DFT results

Cu8Si (I4/mmm, #139), (100) surface, thickness t = 11.3 Å by DFT (PBEsol) -> DOS within ~0.2 eV of EF 0.347 states/eV per atom
TiTaNbRh (P4mm, #99), (110) surface, thickness t = 6.7 Å by DFT (PBEsol) -> DOS within ~0.2 eV of EF 1.337 states/eV per atom
ScTa2Ga4 (I4/mmm, #139), (101) surface, thickness t = 8.4 Å by DFT (PBEsol) -> DOS within ~0.2 eV of EF 0.710 states/eV per atom
Ba2In (Pnma), (100) surface, 15.7 Å film by SOGGA -> DOS within ~0.2 eV of EF 1.345 states/eV per atom
Sc5ZrIn4 (P4/mmm), (101) surface, 9.7 Å film by r2SCAN+SOC -> DOS within ~0.2 eV of EF 0.949 states/eV per atom
Ti2Ta2Ru3Cu (R3m, #160), (11-20) surface, thickness t = 8.7 Å by DFT (r2SCAN) -> DOS within ~0.2 eV of EF 0.664 states/eV per atom
Co5Pt6Cu, (010)-oriented film, ~11 Å thick ({110} of the parent tetragonal lattice) by HISS (remark: doubtful: the run may have ended in a false, metastable or unconverged electronic or spin state) -> DOS within ~0.2 eV of EF 0.233 states/eV per atom, DOS spin polarization near EF -16.28 %
CoPtCu (I4mm), (100) surface, 10.6 Å film by hybrid DFT (HSE06) -> DOS within ~0.2 eV of EF 0.341 states/eV per atom, DOS spin polarization near EF -14.02 %, maximum local spin moment 2.352 μB